Q: What does r²SCAN give for Y2PtB10 (#55)?
A: The σ_abs/V for a small spherical nanoparticle in water at λ = 400–700 nm is 15 μm²/μm³ and the σ_abs/V for a small spherical nanoparticle in water at λ = 700–1350 nm is 9.3 μm²/μm³.

Q: What does r²SCAN give for HfZrBi (#107)?
A: The R at λ = 450 nm is 58 %, the R at λ = 550 nm is 54 %, the R at λ = 633 nm is 53 % and the R at λ = 650 nm is 53 %.